Task: estimate the r2SCAN on HSE06 geometries result for a lanthanum vacancy defect in A-La2O3 (charge 0, spin 1/2, about C1 symmetry, nucleus: La with 8 O at 2.32 to 2.91 Å, 2.84 Å from the atom with the most spin) (remark: a lower, rearranged state exists; the state is in doubt; the isotropic part lacks core polarization).
Answer: ¹³⁹La Fermi contact hyperfine coupling -14.7 MHz and b(¹³⁹La) (A∥ = a_iso + 2b) -1.96 MHz